First-principles data

Task: estimate the r2SCAN+rVV10 result for TlNbOBr4 (space group C2).
Answer: formation energy per atom -1.4 eV/atom

Task: estimate the r2SCAN+rVV10 result for lanthanum oxide iodide (LaOI) (space group P4/nmm).
Answer: formation energy per atom -3.1 eV/atom

Q: What does DFT (r2SCAN) give for Sr2PtHfO6 (space group C2/m)?
A: The formation energy per atom is -2.7 eV/atom.

Task: estimate the DFT (r2SCAN) result for Sr2Zr3O8 (space group C2/m).
Answer: formation energy per atom -3.6 eV/atom